First-principles data

According to transition-state theory on HSE06-D3(BJ)//r2SCAN+rVV10, the reaction O-H* + PCl3 → O-PCl2* + HCl on OH-terminated amorphous SiO<sub>2</sub> (4.1 OH nm⁻²) (1.45 nm² cell, gas at 10 Pa) (remark: not checked against measurements; one patch of a glass that a learned potential made; the slab has a lower form) has an Arrhenius activation energy for desorption of the gaseous product at 250 °C of 0.28 eV and a log10 of the first-order rate constant for desorption of the gaseous product in s⁻¹ at 250 °C of 12.5. According to HSE06, the N interstitial in anatase (TiO<sub>2</sub>) (in the lowest form on its migration path) (remark: not checked against measurements) has a lowest principal value of the defect elastic dipole, q = +3, Fermi energy at the valence-band maximum (expansion positive) of 15.8 eV, an elastic dipole tensor, middle principal component, q = +3, E<sub>F</sub> at VBM, positive if the defect expands the lattice of 18.4 eV and a largest principal elastic dipole component, q = +3, Fermi level referenced to and set at the VBM (positive sign for lattice dilation) of 21.1 eV. At the r²SCAN level, O substituting for Au in an off-center position in Au (Fm-3m) shows a ΔV<sub>rel</sub>, 216-site supercell of -0.3 Å³, a distance from the point-defect atom to the closest gold atom of 2.16 angstrom, a displacement of the O defect atom from its site center of 1.31 angstrom and a Q<sub>Bader</sub>(O), defect atom of -0.83 e. According to HSE06 on r2SCAN geometries, an In atom (bonded to 6 O at 2.09 to 2.35 Å) (the higher in coupling of 2 such) in glassy In<sub>2</sub>O<sub>3</sub> (defect-free, quenched sample 1) (remark: such values missed their lab check, which had only other elements; a learned potential made the glass) has a quadrupole coupling constant C_Q of ¹¹⁵In of 253 MHz. At the ωB97M-V//ωB97X-D3(BJ) level, the gas-phase dissociative ionization e⁻ + SnMe3(CH2Ph) → SnMe3⁺ + CH2Ph + 2 e⁻ (remark: not checked against measurements) shows an E<sub>th</sub> (thermochemical, 0 K) of 8.85 eV. According to r2SCAN+rVV10, a C atom (bonded to O and Co; one of 6 alike) of intact adsorbed dicobalt hexacarbonyl tert-butylacetylene on 0.25 ML O(fcc)/Ir(111)-(2×2) (coverage 0.98 per nm²) (remark: at best metastable, as a reacted form is lower) has a C–O bond length of 1.14 angstrom, a C–Co bond length of 1.77 angstrom and a height above the topmost non-hydrogen atom of the adsorbate-free surface of 2.1 angstrom. At the r²SCAN level, an O atom (bonded to 1 Ga and 2 Zn; 1.99 Å from the defect) at an O vacancy holding two H (charge +2; as one H on metal and a hydroxyl; the missing O was bonded to 2 In, 1 Ga and 1 Zn; nearest metals Ga at 1.7 Å, Zn at 2.2 Å, In at 2.3 Å, In at 2.3 Å and In at 3.7 Å) in amorphous InGaZnO4 (cooled at 270 K/ps) (remark: not checked against measurements; a learned potential made the glass; without the cell's charged background, about 0.2 eV higher per unit of positive charge; with the core hole its sign may differ) shows an initial-state O 1s core-level binding energy shift relative to the O average in the defect-free film of 0.19 eV and an initial-state O 1s core-level shift (CLS) from the same atom's binding energy in the pristine structure of 0.35 eV. According to ωB97M-V//ωB97X-D3(BJ), the gas-phase dissociative electron attachment e⁻ + CH2FCH2 → CH2FCH + H⁻ (parent molecule: 2-fluoroethyl radical) (remark: not checked against measurements; a ground state's spin is unsure) has an E<sub>th</sub> (thermochemical, 0 K) of 3.88 eV. According to ωB97M-V/SMD//B3LYP-D4, the breaking of the Si-O bond in a cluster model of SiO<sub>2</sub>, Si(OH)<sub>3</sub>-OSiH<sub>3</sub>, by HF with H<sub>3</sub>O⁺ participation in the aqueous phase (3 further explicit waters, etchant at 1 mol/L, its parts already together, associative path) (remark: this method missed its lab check) has an overall free-energy barrier ΔG‡ (25 °C, largest climb from the reactants or any earlier minimum) of 62.5 kJ/mol and a decadic logarithm of the Eyring–Polanyi rate per bond in s⁻¹ at 25 °C with the pre-formed etchant complex at 1 mol dm⁻³ of 1.8. At the transition-state theory on CCSD(T)//PBE0-D3(BJ) level, the gas-phase reaction B(nPr)Cl2 → BHCl2 + propene (remark: not checked against measurements) shows a base-10 logarithm of the high-pressure limiting rate constant (in s⁻¹) at 200 °C of -5.4, a base-10 logarithm of the high-pressure limiting rate constant (in s⁻¹) at 300 °C of -2.2 and a base-10 logarithm of the high-pressure limiting rate constant (in s⁻¹) at 400 °C of 0.1. At the r2SCAN+rVV10 with PBEsol's Born charges and ε∞ level, anatase-phase TiO<sub>2</sub> in which cerium replaces 1 of the titanium atoms in 16 formula units (stress-free, space group C2, the ideal anatase cell's axes a ≤ b, single domain at 0 K and fixed strain) (remark: this method missed its lab check; the cell is polar, so this may be a frozen ferroelectric's response) shows a mean static relative permittivity of 61.4, a static κ along the a axis of 76.0, a static κ along the b axis of 76.0 and a static dielectric constant along c of 32.2. At the B2GP-PLYP-D3(BJ)//ωB97X-D3(BJ) level, VO<sub>2</sub>⁻ formation through loss of neutral OH in DEA to gaseous VO<sub>2</sub>(OH) (remark: not checked against measurements) shows an E<sub>th</sub> (thermochemical, 0 K) of 3.28 eV. At the transition-state theory on r2SCAN+rVV10 level, one Xe atom in low-k organosilicate glass (SiCOH) with a 1:3 CH3:Si ratio (Si<sub>30</sub>C<sub>10</sub>O<sub>55</sub>H<sub>30</sub> supercell) (at one cell's bottleneck, centred 1.5 Å from the nearest atom of the undisturbed glass, closest contact Xe to H 2.81 Å) (remark: not checked against measurements; the glass is a bond-switching model; uncertain by an order of magnitude or more; a real film may be far more permeable) shows a log10 permeability coefficient (mol m⁻¹ s⁻¹ Pa⁻¹) for that cell at 25 °C, dilute gas of -31.6, a log10 permeability coefficient (mol m⁻¹ s⁻¹ Pa⁻¹) for that cell at 200 °C, dilute gas of -25.2 and a log10 permeability coefficient (mol m⁻¹ s⁻¹ Pa⁻¹) for that cell at 400 °C, dilute gas of -22.0. According to HSE06 on r2SCAN geometries, a Zn atom (with a share of the trapped electrons; neighbours O at 1.98, 2.06 and 2.07 Å; nearest metal Zn at 2.61 Å; 1.7 Å from the defect) at an O vacancy (charge 0; the missing O was bonded to 1 In and 3 Zn; nearest metals Zn at 1.7 Å, Zn at 1.8 Å, In at 2.0 Å, Zn at 2.4 Å and In at 3.3 Å) in amorphous indium-zinc oxide (1:3 In:Zn) (remark: such values missed their lab check; a learned potential made the glass) has a ⁶⁷Zn NMR quadrupolar coupling parameter C_Q of 11.3 MHz and an EFG asymmetry parameter η of 0.70. At the GGA-PBEsol level, lithium- and scandium-codoped wurtzite ZnO, with 4.17% and 4.17% of cation sites occupied, respectively (stress-free, one quasi-random Zn44Li2Sc2O48 cell) (remark: the same calculation in r2SCAN+rVV10 missed its lab check) shows an electronic dielectric constant in the basal plane of 4.86 and an electronic dielectric constant along [0001] of 4.94. At the PBEsol on HSE06 geometries level, B on Si's site next to a vacancy of Si in zinc-blende SiGe (F-43m) (an ordered alloy, charge -1, spin 1, about Cs symmetry, nucleus: Ge with 3 Si at 2.42 Å, with the most spin) shows a local spin population from Voronoi analysis of 0.245 electrons. At the GGA-PBEsol level, perovskite BaTiO3 ((110) film at 0% biaxial strain, space group R3m, pseudocubic axes a ≤ b) (remark: the same calculation in r2SCAN+rVV10 missed its lab check; the cell is polar, so this may be a frozen ferroelectric's response; r2SCAN+rVV10 missed a lab check of how strain shifts anatase's soft mode) shows a soft phonon frequency for polarization along a of 163 cm⁻¹, a soft-mode wavenumber along b of 163 cm⁻¹, a c-axis soft-mode frequency of 164 cm⁻¹, a relative weight of the soft mode in the phonon part of the permittivity (E ∥ a) of 0.18, a soft-mode share of the b-axis lattice permittivity of 0.18 and a soft-mode fraction of the ionic dielectric constant along c of 0.27. According to PBEsol + Kubo-Greenwood, amorphous WSi2 (melt-quenched, atoms at rest) (remark: the same calculation in r2SCAN missed its lab check on glasses; the true value may be far higher, owing to localization; such Si-rich glasses come out far too low; not fully relaxed; a learned potential made the glass) has a residual resistivity of 289 uOhm cm. According to harmonic transition-state theory on r2SCAN+rVV10//rev-vdW-DF2, SiIOCH(CH<sub>2</sub>N(CH<sub>3</sub>)<sub>2</sub>)(CH<sub>3</sub>)* + I* formation from SiI<sub>2</sub>OCH(CH<sub>2</sub>N(CH<sub>3</sub>)<sub>2</sub>)(CH<sub>3</sub>)* on (100)-oriented, nickel-terminated δ-Ni<sub>2</sub>Si (axes chosen so that b < a < c) (remark: the same calculation in rev-vdW-DF2 missed its lab check on barriers) has a base-10 logarithm of the forward reaction rate constant in s⁻¹ at 200 °C of 10.4, a base-10 logarithm of the forward reaction rate constant in s⁻¹ at 300 °C of 10.8, a base-10 logarithm of the forward reaction rate constant in s⁻¹ at 400 °C of 11.0 and a log10 of the reverse rate constant in s⁻¹ at 300 °C, per site at unit coverages of 6.5. According to harmonic transition-state theory on optB88-vdW//rev-vdW-DF2, the reaction Al(iPr-amd)(C2H5)* → Al(iPr-amd)* + C2H5* on Al/Ni-terminated NiAl(110) (iPr-amd: N,N'-diisopropylacetamidinate) (remark: the same calculation in rev-vdW-DF2 missed its lab check on barriers) has a base-10 logarithm of the forward reaction rate constant in s⁻¹ at 200 °C of 6.5, a base-10 logarithm of the forward reaction rate constant in s⁻¹ at 300 °C of 7.8, a base-10 logarithm of the forward reaction rate constant in s⁻¹ at 400 °C of 8.7 and a log10 of the reverse rate constant in s⁻¹ at 300 °C, per site at unit coverages of 9.3. At the r2SCAN on HSE06 geometries level, a La-on-Zr substitution in ordered Hf<sub>0.5</sub>Zr<sub>0.5</sub>O<sub>2</sub> (Pc) (polar orthorhombic phase, Hf and Zr in alternate (001) planes, charge 0, spin 1/2, about C1 symmetry, nucleus: O with 2 Zr at 2.03 to 2.18 Å and 1 Hf at 2.13 Å, 4.56 Å from the atom with the most spin) (remark: a lower, rearranged state exists; in a test radical the isotropic part was over 25% off the all-electron value) shows a Fermi contact hyperfine coupling a<sub>iso</sub> of ¹⁷O of -3.65 MHz and a ¹⁷O dipolar hyperfine coupling T (A∥ = a<sub>iso</sub> + 2T) of -3.98 MHz. According to transition-state theory on optB88-vdW//r2SCAN+rVV10, trichloro(cyclopentadienyl)hafnium adsorbed on amorphous MoO<sub>3</sub> with 4.1 OH/nm² (model of the native oxide on Mo) (1.46 nm² cell, gas at 10 Pa) (remark: not checked against measurements; one patch of a glass that a learned potential made) has a log10 of the equilibrium fractional coverage of the molecular (non-dissociated) precursor state at 250 °C, ignoring its reactions of -3.6. According to r²SCAN, an O atom (neighbours Ga at 1.93 Å (which has 4 O), Zn at 2.00 Å (4 O), Zn at 2.00 Å (4 O), In at 2.51 Å (5 O); 2.87 Å from the defect) at an O vacancy (charge +2; the missing O was bonded to 1 In and 2 Zn; nearest metals In at 2.3 Å, Zn at 2.6 Å, Zn at 2.9 Å, Zn at 2.9 Å and Zn at 3.1 Å) in amorphous mixed oxide of indium, gallium and zinc in the atomic proportions 1:3:6 (remark: not checked against measurements; a learned potential made the glass; without the cell's charged background, about 0.2 eV higher per unit of positive charge; with the core hole its sign may differ) has an initial-state O 1s core-level binding energy shift relative to the O average in the defect-free film of 0.65 eV and an initial-state O 1s core-level shift (CLS) from the same atom's binding energy in the pristine structure of 0.49 eV. According to r2SCAN on HSE06 geometries, N on O's site in wurtzite ZnO (P63mc) (charge 0, spin 1/2, about Cs symmetry, nucleus: N with 4 Zn at 1.96 to 2.01 Å, part of the defect and with the most spin) (remark: its structure isn't quite that of the measured centre) has a ¹⁴N nuclear quadrupole coupling constant of 4.68 MHz and a local spin population from Voronoi analysis of 0.602 electrons.